Calculated properties

AuF8MnRb2 [C2/m, no. 12]
functional: r²SCAN+U+rVV10
net moment: 0.0 μB per atom